Computed values

Ti6RuAlC4 (P-6m2, hexagonal), neutral missing Ti atom (site 3 of 3), calculated in a cell of 48 atoms; DFT (r2SCAN); density of states within about 0.4 eV of the Fermi energy 0.389 states/eV per atom